Computed values

CHGNet 0.3.0 (machine-learned potential) run on ordered Ta0.5Nb0.5Mo4 in P4/m, under biaxial strain of -0.5% in the (100) plane finished: elastic strain energy = 0.465 meV atom⁻¹, average of the two in-plane principal stresses (tension taken as positive) = -0.906 GPa
GGA-PBEsol run on cubic Hf3N4 in I-43d, under biaxial strain of -1.5% in the (110) plane finished: elastic strain energy = 7.746 meV atom⁻¹, average of the two in-plane principal stresses (tension taken as positive) = -8.113 GPa
EAM (force field) run on intermetallic Mg5Zr4 in I4/mmm, under biaxial strain of -1% in the (110) plane finished: elastic strain energy = 1.305 meV atom⁻¹, average of the two in-plane principal stresses (tension taken as positive) = -0.931 GPa
LDA run on manganese palladium silicide MnPd5Si in P4/mmm, under biaxial strain of +3.6% in the (001) plane finished: elastic strain energy = 27.13 meV atom⁻¹, average of the two in-plane principal stresses (tension taken as positive) = 7.803 GPa